DFT results

1. gas-phase dissociation TiCl3(SMe) → TiCl3 + SMe: r²SCAN-D4//ωB97X-D3(BJ) (remark: not checked against measurements) D_0 2.90 eV